tetragonal Nb₄Co₅Sb₅ (I4̄, no. 82)
functional: r²SCAN+rVV10
G: 85 GPa
Young's modulus: 216 GPa

monoclinic TiNbO₃(PO₄) (Pc, no. 7)
functional: r²SCAN
G: 73 GPa
Young's modulus: 184 GPa

monoclinic RbScAl₄CTeSe₅ (Cm, no. 8)
functional: r²SCAN
G: 33 GPa
Young's modulus: 85 GPa

MnP-type NiSi (Pnma, no. 62)
functional: r²SCAN
G: 92 GPa
Young's modulus: 236 GPa
observed: NiSi (Pnma): Young's modulus 132 GPa (average for polycrystalline thin film)

orthorhombic CsHfReN₄ (Pna2₁, no. 33)
functional: r²SCAN+rVV10
G: 19 GPa
Young's modulus: 45 GPa

rhombohedral Ra₄TiO₆ (R3̄c, no. 167)
functional: r²SCAN
G: 37 GPa
Young's modulus: 94 GPa

orthorhombic Li₇BiSe₂ (Ibam, no. 72)
functional: r²SCAN
G: 26 GPa
Young's modulus: 60 GPa

hexagonal CsYAu₄ (P6/mmm, no. 191)
functional: r²SCAN
G: 13 GPa
Young's modulus: 36 GPa

Sr2Sc2GeO3 (P4/nmm)
functional: r²SCAN
G: 35 GPa
Young's modulus: 90 GPa

orthorhombic Nb₂GeB₃ (Cmcm, no. 63)
functional: r²SCAN
G: 172 GPa
Young's modulus: 411 GPa

CsCl-type TiRe
functional: r²SCAN
G: 79 GPa
Young's modulus: 214 GPa

Ba5Ir4As4Br2F4 (I4/mmm)
functional: r²SCAN+rVV10
G: 38 GPa
Young's modulus: 96 GPa

orthorhombic Ni₃GaAlSi₄ (Imm2, no. 44)
functional: r²SCAN
G: 75 GPa
Young's modulus: 193 GPa

cubic NiIr₇ (Fm3̄m, no. 225)
functional: r²SCAN
G: 207 GPa
Young's modulus: 519 GPa

tetragonal NaAlGe (P4/nmm, no. 129)
functional: r²SCAN
G: 26 GPa
Young's modulus: 66 GPa

tetragonal Co₆AlGe (P4/mmm, no. 123)
functional: r²SCAN
G: 96 GPa
Young's modulus: 248 GPa

rhombohedral NbTe₂ (R3̄c, no. 167)
functional: r²SCAN+D4
G: 9 GPa
Young's modulus: 25 GPa

cubic Ca₇HgO₈ (Fm3̄m, no. 225)
functional: r²SCAN
G: 66 GPa
Young's modulus: 167 GPa

KLa2ThSb2Te2 (R-3m)
functional: r²SCAN+rVV10
G: 24 GPa
Young's modulus: 61 GPa

tetragonal MgAg₆In (P4/mmm, no. 123)
functional: r²SCAN
G: 26 GPa
Young's modulus: 72 GPa

rhombohedral CoPt₃Cu (R3m, no. 160)
functional: r²SCAN
G: 90 GPa
Young's modulus: 238 GPa

monoclinic ordered Hf₁.₅Zr₁.₅O₅Se (Pc, no. 7)
functional: r²SCAN+rVV10
G: 88 GPa
Young's modulus: 224 GPa

monoclinic CsPd₂As₂ (C2/m, no. 12)
functional: GGA-PBEsol
G: 16 GPa
Young's modulus: 42 GPa

orthorhombic ScTi₃Pt₃AuGe₄ (Pmm2, no. 25)
functional: r²SCAN
G: 61 GPa
Young's modulus: 160 GPa